Task: estimate the r²SCAN+rVV10 result for GeBiS [C2/m] (lattice fixed to that of GeSbS).
Answer: N(E) within ~0.2 eV of EF 0.143 states/eV per atom

Q: What does SevenNet-0 (machine-learned potential) give for Ca2Zn7Al [P-4m2]?
A: The formation energy is -0.27 eV/atom.

Q: What does r²SCAN+D3(BJ) give for TiSOCl6 [P-1] (-3% isotropic strain within the (001) plane)?
A: The maximum first-shell S–neighbour separation r_max is 1.461 angstrom and the strain perpendicular to the (001) plane is 2.615 %.

Q: What does hybrid DFT (HSE06) give for ordered Ta0.5Nb0.5NiSi [Pmn21] (external pressure of 12 GPa)?
A: The N(E) within ~0.4 eV of EF is 0.380 states/eV per atom.

Task: estimate the DFT (LDA) result for Zr2Sn [P4/nmm] (lattice fixed to that of Zr2Ge).
Answer: N(E) within ~0.2 eV of EF 0.619 states/eV per atom

Q: What does DFT-PBEsol give for Pt3Al [Pmmn]?
A: The mean atomic volume is 14.7 A^3/atom.

Q: What does BLYP give for HfFeZn4 [F-43m] (remark: doubtful: it includes the strain energy of another functional's geometry)?
A: The formation energy is 0.06 eV/atom.

Q: What does DFT (r2SCAN) give for LiAg2F4 [Fd-3m]?
A: The formation energy is -1.71 eV/atom.